First-principles data

formula; space group; system; theory; remark; result
Zr2TaN3; I4/mmm; -; DFT-r2SCAN; -; bulk modulus K 286 GPa
NbSrON; P6₃mc; (101̄0) face; DFT-r2SCAN; -; γ_surf 1.19 J/m^2
ScHf2Ti3N6; C2/m; -; DFT-r2SCAN; -; "crystal density 8.29 g/cc; atomisation energy per atom 6.93 eV per atom; electronic DOS g(E_F) 0.358 per eV per atom"
Li12Cu10Te11; P1; -; r²SCAN+rVV10; -; bulk modulus K 56 GPa
Rh₂YbGe₂; P4/nmm; -; DFT-PBEsol; -; magnetic moment 0.00 μB/atom
NiLuB₄; I4/mmm; interstitial hydrogen; DFT-r2SCAN; -; "binding energy for single-H insertion 0.02 eV; partial atomic volume of a single added H atom 2.3 Å³; Δμ_tot of the cell upon incorporation of a single H atom 0.00 Bohr magnetons"
FeMn₂CdTe₄; I4̄2m; -; r²SCAN+rVV10; the magnetic order is undecided; "max. atomic moment 4.33 Bohr magnetons; magnetisation μ_0M 0.00 T"
CaGdTl2; Amm2; -; DFT-r2SCAN; -; magnetic moment 0.00 μB/atom
Tm₃DyO₆; Ibca; -; DFT-r2SCAN; -; V/N 14.2 Å³/atom
Mn₁₃Ge₂; P1̄; -; DFT-r2SCAN; -; V/N 14.8 Å³/atom
InCd₃SbTe₃; R3m; -; r²SCAN+rVV10; -; magnetic moment 0.00 μB/atom
GaZnNi₈Mg₁₈Sb₈Te₁₂; Pm; -; DFT-r2SCAN; -; formation energy per atom -0.67 eV per atom